Computed values

Crystal; Symmetry; System; Functional; Remark; Result
cubic BN; -; S_N–C_N pair; HSE06; shallow levels aren't counted; "upper limit of the stable charge-state range 1 e; minimum stable charge 0 e"
tetragonal ZnRh5Sc2B2; P4/mbm, #127; single silicon impurity atom; r2SCAN; it replaces Zn; "ΔH_soln (at solute saturation) -0.47 eV; volume difference relative to the pure host -2.3 Å³ per solute atom"